{"compound": "half-Heusler MgAuSn", "space_group": "F-43m", "method": "PET-OMAD-S (machine-learned potential)", "K_0 [GPa]": 72}
{"compound": "WIr2Ti", "space_group": "P4/mmm", "method": "r2SCAN meta-GGA", "K_0 [GPa]": 294}